Calculated properties

crystal, space group, case, functional, remark, Fermi-contact hyperfine coupling a for silicon-29 [MHz], anisotropic ²⁹Si hyperfine constant b (A∥ = a + 2b) [MHz]
diamond cubic Si, Fd-3m, "interstitial vanadium, charge +2, spin 3/2, about Td symmetry, nucleus: Si with 4 Si at 2.35 to 2.36 Å, 4.53 Å from the atom with the most spin, mean of 12 alike", hybrid DFT (HSE06), the isotropic part lacks core polarization, 0.52, 0.15
4H-SiC, -, "carbon self-interstitial (C_{i}), 4H polytype, charge 0, spin 1, about Cs symmetry, nucleus: Si with 4 C at 1.85 to 1.89 Å, 5.33 Å from the atom with the most spin, mean of 4 alike", PBEsol on HSE06 geometries, the isotropic part lacks core polarization, -17.0, -0.96